Computed values

- amorphous WO3 with 4.1 OH per nm² (a model of tungsten's native oxide), carrying the product of MoO2(acac)2 → MoO2(acac)* + acac*, reaction MoO2(acac)* + H2 → MoHO2* + Hacac, 1.46 nm² cell, gas at 10 Pa: transition-state theory on optB88-vdW//r²SCAN+rVV10 (remark: not checked against measurements; a structure isn't fully relaxed; one patch of a glass that a learned potential made; the precursor's own reaction is doubtful) log10 of the net rate per site in s⁻¹ at 150 °C, ignoring competing reactions -12.2, log10 of the net rate per site in s⁻¹ at 250 °C, ignoring competing reactions -8.6, log10 of the net rate per site in s⁻¹ at 350 °C, ignoring competing reactions -6.6, log10 of the net rate per site in s⁻¹ at 450 °C, ignoring competing reactions -5.3